DFT results

zirconium(IV) chloride (Pca21)
functional: HSE06 with spin-orbit coupling
overall proportion of VBM spin polarization along one axis from HSE06: 76 %
valence-band-edge valley splitting calculated with HSE06: 0.000 meV

ordered BiIn0.5Al0.5Se3 (Pm)
functional: HSE06 with spin-orbit coupling
overall proportion of VBM spin polarization along one axis from HSE06: 72 %
valence-band-edge valley splitting calculated with HSE06: 0.000 meV

GeLi2Se3 (Cmc21)
functional: HSE06 with spin-orbit coupling
overall proportion of VBM spin polarization along one axis from HSE06: 99 %
valence-band-edge valley splitting calculated with HSE06: 0.000 meV